Compound	Symmetry	System	experiment	Theory	Remark	Calculated bandgap energy [eV]
cubic V4N	Pm-3m, #221	(110) plane strained biaxially by +1%	-	DFT-HSE06	-	0.0
trigonal Sn3Si3C4Ge2	P3m1, #156	at 4 GPa	-	rVV10	-	0.0
inverse spinel dimagnesium titanate	Imma, #74	-	-	B3LYP	-	4.5
monoclinic CuPbSiP3	Cm, #8	-	-	DFT-HSE06	-	0.0
trigonal ZrCo2Sb2	P-3m1, #164	at 6 GPa	-	WC	-	0.0
Cu2Co3PtAl2	Pmmm	-	-	DFT-r2SCAN	-	0.0
MgScAu4Zn2	R-3m	R-3m order with 100% unlike pairs	-	DFT-PBEsol	-	0.0
rhombohedral HfTa2SiC3	R3m, #160	-	-	DFT-r2SCAN	-	0.0
Mn6Te5S	R3	+1.6% uniaxial strain along [11-20]	-	PBEsol+DMFT	-	1.6
trigonal AgCu3Al6	P3m1, #156	at the lattice parameters of CoCu3Al6	-	DFT-PBEsol	-	0.0
chalcopyrite zinc silicon diarsenide	I-42d, #122	+3.6% [001] uniaxial strain	unstrained ZnSiAs2 (chalcopyrite, I-42d): band gap = 1.7 eV (298 K)	N12	-	1.0
hexagonal Ba6AlSbP	P-6, #174	-	-	DFT-HSE06	-	0.0
orthorhombic V3GaC	Cmcm, #63	-	-	TM	doubtful: the cell isn't fully relaxed	0.0
rhombohedral In4Al3P4As3	R3m, #160	at 0.5 GPa	-	DFT-PBEsol	-	0.8
tetragonal RuCo4Cu4	I4/mmm, #139	-	-	DFT-HSE06	-	0.0
tetragonal TaAg8	I4/mmm, #139	-	-	rMS-RPBEl	-	0.0